orthorhombic Au₃Nd₂LaBa [No. 63] | DFT (r2SCAN) | ρ_calc 8.62 g cm⁻³ | signed distance to the hull of all other phases (positive above) 42 meV atom⁻¹ | Fermi-level density of states 0.91 per eV per atom
Li7MgCd4AlGe3O16 [P1] | HSEsol | ρ_calc 4.64 g cm⁻³ | signed distance to the hull of all other phases (positive above) 27 meV atom⁻¹
monoclinic Ta₂Pb₂O₇ [No. 15] | r2SCAN+rVV10 | ρ_calc 9.45 g cm⁻³ | signed distance to the hull of all other phases (positive above) 45 meV atom⁻¹ | cohesive energy of the solid 6.41 eV/atom
Ca4SnAs4 [Cc] | DFT (r2SCAN) | ρ_calc 3.95 g cm⁻³ | cohesive energy of the solid 3.65 eV/atom
D019 SnFe₃ [No. 194] | DFT (r2SCAN) | ρ_calc 8.39 g cm⁻³ | signed distance to the hull of all other phases (positive above) 64 meV atom⁻¹ | cohesive energy of the solid 4.25 eV/atom | Fermi-level density of states 0.56 per eV per atom
Zr6Mo12O47Te [Cm] | r2SCAN+rVV10 | ρ_calc 4.05 g cm⁻³ | cohesive energy of the solid 6.17 eV/atom
CsCl-type NiSi | DFT (r2SCAN) | ρ_calc 6.57 g cm⁻³ | signed distance to the hull of all other phases (positive above) 240 meV atom⁻¹ | cohesive energy of the solid 4.88 eV/atom | Fermi-level density of states 0.21 per eV per atom; vs expt.: NiSi (B31 (MnP type), Pnma): density 5.86 g/cm³
Hf2C [P42/mnm] | DFT (r2SCAN) | ρ_calc 12.50 g cm⁻³ | cohesive energy of the solid 7.48 eV/atom | Fermi-level density of states 0.505 per eV per atom
trigonal W₂KCs₃O₈ [No. 164] | r2SCAN+U | ρ_calc 5.03 g cm⁻³
RbNbS2 [P63/mmc] | DFT (r2SCAN) | ρ_calc 4.74 g cm⁻³ | signed distance to the hull of all other phases (positive above) 61 meV atom⁻¹ | cohesive energy of the solid 4.61 eV/atom
tetragonal Bi₄W₁₈Nb₄K₃ [No. 123] | r2SCAN+rVV10 | ρ_calc 11.31 g cm⁻³ | signed distance to the hull of all other phases (positive above) 155 meV atom⁻¹ | cohesive energy of the solid 6.58 eV/atom | Fermi-level density of states 0.75 per eV per atom
cubic BiNi₂Mg [No. 225] | DFT (r2SCAN) | ρ_calc 9.34 g cm⁻³ | signed distance to the hull of all other phases (positive above) 206 meV atom⁻¹ | cohesive energy of the solid 3.28 eV/atom | Fermi-level density of states 0.44 per eV per atom
orthorhombic Ca₂Sr₂GeTe₂ [No. 43] | r2SCAN+rVV10 | ρ_calc 4.40 g cm⁻³ | signed distance to the hull of all other phases (positive above) 103 meV atom⁻¹ | cohesive energy of the solid 3.86 eV/atom
cubic Al₄Cu₃BiO₁₂ [No. 204] | DFT (r2SCAN) | ρ_calc 6.33 g cm⁻³ | signed distance to the hull of all other phases (positive above) 23 meV atom⁻¹ | cohesive energy of the solid 5.16 eV/atom
hexagonal Ge₃As₂Te₆ [No. 186] | rev-vdW-DF2 | ρ_calc 6.21 g cm⁻³ | signed distance to the hull of all other phases (positive above) 9 meV atom⁻¹; vs expt.: Ge3As2Te6 (trigonal, R-3m): density 6.29 g/cm³ (X-ray density)
tetragonal Hf₄Ge₅Se₅ [No. 107] | r2SCAN+rVV10 | ρ_calc 8.84 g cm⁻³ | cohesive energy of the solid 5.23 eV/atom | Fermi-level density of states 0.136 per eV per atom
trigonal Ga₂Pt₂Mg₃Na [No. 156] | DFT (r2SCAN) | ρ_calc 7.06 g cm⁻³ | signed distance to the hull of all other phases (positive above) 54 meV atom⁻¹ | cohesive energy of the solid 3.50 eV/atom | Fermi-level density of states 0.44 per eV per atom
orthorhombic TaZrBaRbO₆ [No. 63] | DFT (r2SCAN) | ρ_calc 6.52 g cm⁻³ | cohesive energy of the solid 6.55 eV/atom
Ca4CdO5 [C2/m] | DFT (r2SCAN) | ρ_calc 2.48 g cm⁻³ | signed distance to the hull of all other phases (positive above) 489 meV atom⁻¹ | cohesive energy of the solid 4.71 eV/atom
trigonal Ni₂Co [No. 164] | DFT (r2SCAN) | ρ_calc 9.22 g cm⁻³ | signed distance to the hull of all other phases (positive above) 22 meV atom⁻¹ | cohesive energy of the solid 4.67 eV/atom | Fermi-level density of states 1.02 per eV per atom
α-Sn₂Co₃ | DFT (r2SCAN) | ρ_calc 8.98 g cm⁻³ | signed distance to the hull of all other phases (positive above) 96 meV atom⁻¹ | cohesive energy of the solid 4.04 eV/atom | Fermi-level density of states 0.63 per eV per atom
tetragonal ZnThAsN [No. 129] | r2SCAN+rVV10 | ρ_calc 8.61 g cm⁻³ | signed distance to the hull of all other phases (positive above) -167 meV atom⁻¹ | cohesive energy of the solid 5.32 eV/atom
Ba6Bi2Mg2Te5 [R-3m] | r2SCAN+rVV10 | ρ_calc 5.33 g cm⁻³ | cohesive energy of the solid 3.96 eV/atom
MgPdHg2 [Fm-3m] | DFT (r2SCAN) | ρ_calc 11.96 g cm⁻³ | signed distance to the hull of all other phases (positive above) 113 meV atom⁻¹ | cohesive energy of the solid 1.93 eV/atom | Fermi-level density of states 0.30 per eV per atom